Calculated properties

amorphous Al2O3 with 7.2 F per nm², B atom (bonded to 3 Cl, and to O of the surface) of intact adsorbed BCl3, coverage 0.90 per nm² / r²SCAN ΔSCF on r²SCAN+rVV10 geometries (remark: its lab check passed, but had no case like this; one small patch, and a learned potential made the glass; the surface is metastable, as it has a lower form; partly dissociated, with a bond stretched by over 18%; at best metastable, as a reacted form is lower; a bond of the surface opens) / B 1s XPS peak position on a binding-energy scale zeroed at the adsorbate-free surface's vacuum level and calibrated with one measured line 199.44 eV
Ir(111), with a quarter layer of O in fcc hollows (2×2), B atom (bonded to 3 H, and to 3 Ir of the surface) of intact adsorbed BH3, coverage 0.98 per nm² / RPBE ΔSCF on r²SCAN+rVV10 geometries (remark: its lab check passed, but had no case like this; at best metastable, as a reacted form is lower) / B 1s core-level binding energy relative to EF (calibrated against one experimental peak) 189.42 eV
SiO2(101) (α-cristobalite, single SiOH: 4.9 nm⁻²), B atom (in B2H5; bonded to 4 H and B) of the adsorbed product of the step O-H* + B2H6 → O-B2H5* + H2, θ = 0.61 nm⁻² / HSE06 ΔSCF on r²SCAN+rVV10 geometries (remark: its lab check passed, but had no case like this; the product may have lower forms) / B 1s XPS peak position on a binding-energy scale zeroed at the adsorbate-free surface's vacuum level and calibrated with one measured line 195.44 eV
clean Ru(0001), B atom (in BH2; bonded to 2 H, and to 3 Ru of the surface) of the adsorbed product of the step BH3 → BH2* + H*, θ = 0.99 nm⁻² / PBEsol ΔSCF on r²SCAN+rVV10 geometries (remark: its lab check passed, but had no case like this; the product may have lower forms) / B 1s core-level binding energy relative to EF (calibrated against one experimental peak) 188.75 eV
hydroxyl-covered monoclinic HfO2(-111) with OH densities of 2.3 nm⁻² (terminal) and 2.3 nm⁻² (bridging), B atom (bonded to 3 Cl, and to O of the surface) of intact adsorbed BCl3, θ = 0.76 nm⁻² / PBEsol ΔSCF on r²SCAN+rVV10 geometries (remark: its lab check passed, but had no case like this; a bond of the surface opens) / B 1s XPS peak position on a binding-energy scale zeroed at the adsorbate-free surface's vacuum level and calibrated with one measured line 197.86 eV